[LAK on r2SCAN geometries] low-density a-InGaZnO₄ (ρ = 5.53 g/cm³), In atom (neighbours O at 2.07, 2.09, 2.28, 2.37 and 2.37 Å; nearest metal Zn at 3.14 Å; 2.11 Å from the defect) with the most spin in its sphere at an O vacancy (charge +1; the missing O was bonded to 2 In and 1 Zn; nearest metals In at 2.1 Å, In at 2.1 Å, Zn at 2.7 Å, Zn at 3.6 Å and Zn at 3.7 Å) (remark: not checked against measurements; a learned potential made the glass; it may ionize in a larger cell; the isotropic part lacks core polarization; this form is never the stable one in HSE06): ¹¹⁵In Fermi contact hyperfine coupling = 2351 MHz, smallest-magnitude principal value of the ¹¹⁵In hyperfine tensor = 2298 MHz, middle eigenvalue of the In-115 hyperfine matrix (ordered by magnitude) = 2301 MHz, strongest principal hyperfine coupling to the indium-115 nucleus = 2453 MHz